Calculated properties

ordered AlAs0.5Sb0.5 (I-42d, No. 122)
functional: PET-MAD-S 1.6 (machine-learned potential)
bulk modulus: 58 GPa

P1 Zr1 (Fm-3m, No. 225)
functional: DFT (LDA)
electronic DOS in a window of about ±0.4 eV centered on the Fermi energy: 0.426 states/eV per atom

A-type Y2O3 (P-3m1)
functional: DFT-HSE06
calculated VBM–CBM gap: 5.75 eV
observed: Y2O3 (cubic, Ia-3): band gap = 5.6 eV

Au2 Mn1 (Immm, No. 71), lattice parameters set to MnPt2 values
functional: TPSS
electronic DOS in a window of about ±0.2 eV centered on the Fermi energy: 0.428 states/eV per atom
average electron speed at the Fermi level: 6.367 10⁵ m/s
spin polarization near E_F: -35.99 %
largest single-site spin moment (m_max): 3.754 μB
observed: unstrained Au2 Mn1 (CaC2 type, I4/mmm): ordered moment = 3 μB (for Mn)

Ba2 O6 Sm1 Zr1 (C2/m, No. 12)
functional: MACE-MPA-0 (machine-learned potential)
remark: without LO-TO splitting
highest Γ-point phonon frequency: 655 cm-1

Al2 La6 O1 (Fm-3m, No. 225), ε_[110] = -0.75%, uniaxial
functional: DFT-r2SCAN
lowest optical phonon frequency at Γ (imaginary shown as negative): 16.81 cm-1

Ag1 Mg1 Zr4 (P4/mmm, No. 123)
functional: DFT-r2SCAN
formation energy from the elements: -0.05 eV atom⁻¹

Pb3 S2 Te1 (P-3m1, No. 164)
functional: DFT-HSE06
calculated direct gap E_g,dir: 0.872 eV

Al1 Ga4 In1 P2 Sb4 (Cm, No. 8)
functional: DFT-PBEsol
bulk modulus: 56 GPa

ordered Sn0.25Si0.75 (Pmmn, No. 59), ε_[010] = -4.5%, uniaxial
functional: WC
energy relative to the unstrained structure: 19.36 meV atom⁻¹
uniaxial stress (tension positive): -5.932 GPa

Ba1 O6 Pb1 Ti2 (Pmm2, No. 25)
functional: DFT-PBEsol
bulk modulus: 107 GPa

MgZn3STe3 (R3m), on the lattice of CdZn3STe3
functional: r2SCAN+D3(BJ)-ATM
lowest optical phonon frequency at Γ (imaginary shown as negative): 60.05 cm-1
ε_∞ (isotropic average): 6.626
long-wavelength index of refraction (isotropic average): 2.574

O6 Pb1 Pt1 W1 (P312, No. 149)
functional: DFT-PBEsol
remark: without LO-TO splitting
highest Γ-point phonon frequency: 736 cm-1

Al1 Ni6 Zr1 (P4/mmm, No. 123), at 8 GPa
functional: DFT-HSE06
electronic DOS in a window of about ±0.2 eV centered on the Fermi energy: 0.433 states/eV per atom

ScPdAs (F-43m)
functional: mBJ
remark: doubtful
average electron effective mass: 1.21 m_e

Cs1 F6 Rb1 Te1 (P3, No. 143)
functional: SevenNet-l3i5 (machine-learned potential)
lowest optical phonon frequency at Γ (imaginary shown as negative): 34.99 cm-1